{"formula": "Ag₂InAlSe₂S₂(110) surface", "sg": "C2", "xc": "r²SCAN", "surface energy σ [J m-2]": 0.40}
{"formula": "sodium gadolinium sulfide (NaGd₄S₅)", "sg": "Immm", "case": "(011) slab", "xc": "r²SCAN", "surface energy σ [J m-2]": 0.75}
{"formula": "altaite (lead telluride)", "case": "(311) slab", "xc": "r2SCAN+rVV10", "surface energy σ [J m-2]": 0.45}
{"formula": "Mn₅Ga₃ intermetallic", "sg": "P6₃/mcm", "case": "(101̄2) slab", "xc": "r²SCAN", "surface energy σ [J m-2]": 1.33}
{"formula": "Hf2CBi", "sg": "P63/mmc", "case": "(0001) surface", "xc": "r²SCAN", "surface energy σ [J m-2]": 0.85}
{"formula": "scheelite-type PbWO4", "sg": "I41/a", "case": "(101) surface", "xc": "r²SCAN", "surface energy σ [J m-2]": 0.33}
{"formula": "calcium beryllium nitride (Ca₂BeN₂)", "sg": "I4/mmm", "case": "(110) slab", "xc": "r²SCAN", "surface energy σ [J m-2]": 0.77}
{"formula": "Mg5In3", "sg": "Cmmm", "case": "(111) surface", "xc": "r2SCAN+rVV10", "surface energy σ [J m-2]": 0.80}
{"formula": "Hg2ZnSe3", "sg": "Imm2", "case": "(010) surface", "xc": "r2SCAN+rVV10", "surface energy σ [J m-2]": 0.32}
{"formula": "LiMg₃Hg intermetallic", "sg": "Cmcm", "case": "(100) slab", "xc": "r²SCAN", "surface energy σ [J m-2]": 0.78}
{"formula": "Sc2Fe3Al", "sg": "P63/mmc", "case": "(0001) surface", "xc": "r²SCAN", "surface energy σ [J m-2]": 1.99}
{"formula": "Ba3Lu4O9", "sg": "R32", "case": "(01-12) surface", "xc": "r²SCAN", "remark": "perhaps lowered by a distortion", "surface energy σ [J m-2]": 0.93}
{"formula": "manganese cobalt boride (MnCoB)", "sg": "Fmmm", "case": "(103) slab", "xc": "r²SCAN", "surface energy σ [J m-2]": 2.44}
{"formula": "NaZn2Al4", "sg": "Cmmm", "case": "(131) surface", "xc": "r²SCAN", "surface energy σ [J m-2]": 0.70}
{"formula": "TeSe5", "sg": "C2", "case": "(110) surface", "xc": "r2SCAN+rVV10", "surface energy σ [J m-2]": 0.21}
{"formula": "ZnAl₂GeN₄(120) surface", "sg": "Pmn2₁", "xc": "r²SCAN", "surface energy σ [J m-2]": 2.12}
{"formula": "bismuth telluride (Bi₈Te₃)", "sg": "R3̄m", "case": "(0001) slab", "xc": "r²SCAN", "surface energy σ [J m-2]": 0.10}
{"formula": "Mn6AlSi", "sg": "P4/mmm", "case": "(113) surface", "xc": "r²SCAN", "surface energy σ [J m-2]": 1.99}
{"formula": "B2 FeCo(210) surface", "xc": "r²SCAN", "surface energy σ [J m-2]": 2.94}
{"formula": "BaWN3", "sg": "P21/c", "case": "(100) surface", "xc": "r²SCAN", "surface energy σ [J m-2]": 1.09}
{"formula": "Ag2HgSiS4", "sg": "I-42m", "case": "(001) surface", "xc": "r²SCAN", "surface energy σ [J m-2]": 0.31}
{"formula": "Mn₆Fe₂Co intermetallic", "sg": "Amm2", "case": "(120) slab", "xc": "r²SCAN", "surface energy σ [J m-2]": 2.14}
{"formula": "silver zinc aluminum sulfide (AgZn₂AlS₄)", "sg": "I4̄2m", "case": "(001) slab", "xc": "r²SCAN", "surface energy σ [J m-2]": 0.63}
{"formula": "manganese cobalt boride (Mn₂Co₂₁B₆)", "sg": "Fm3̄m", "case": "(110) slab", "xc": "r²SCAN", "surface energy σ [J m-2]": 2.55}